Computed values

Within PBE+D3(BJ), Ga2S2Se (P-3m1) (at 1 GPa) is found to have a density of states within about 0.2 eV of the Fermi level of 0.412 states/eV per atom.
In3Al2As5 (R3m) was studied in DFT-PBEsol, where its computed smallest direct gap equals 0.205 eV.
A sheet of Sc2SeTe2 was studied in DFT-PBE, where its mean electron mass equals 0.55 electron masses.
BaNiF4 (Cmc21) (+1.5% uniaxial strain along [100]) was studied in vdW-DF, where its net moment equals 0.3 μB per atom.
B3As2Sb (Cm) was studied in GLLB-SC, where its computed band gap equals 1.3 eV.
In2GaPAs2 (Cm) was studied in SevenNet-l3i5 (machine-learned potential), where its energy of formation equals -0.3 eV per atom.
CsF (caesium fluoride) (P6_3/mmc) was studied in DFT (r2SCAN), where its bulk modulus equals 20 GPa. Experimentally, CsF (Fm-3m) has a bulk modulus of 25 GPa.
Within DFT-PBEsol, HfTaNbN3 (I4mm) (at the lattice parameters of HfTaNbC3) is found to have a density of states within about 0.2 eV of the Fermi level of 0.369 states/eV per atom, a Drude plasma energy (mean over directions) of 8.016 eV, a Drude plasma energy (in the basal plane) of 9.319 eV, a Drude plasma energy (along c) of 4.367 eV, a resistivity times mean free path, ρλ (mean over directions) of 6.744 10⁻¹⁶ Ω m² and a resistivity times mean free path, ρλ (in the basal plane) of 5.168 10⁻¹⁶ Ω m².